Calculated properties

formula; system; functional; remark; ΔH_soln (at solute saturation) [eV]; ΔV [Å³ per solute atom]
AlTi2N MAX phase; isolated Au solute atom; DFT (r2SCAN); it replaces Al; 0.11; 1.8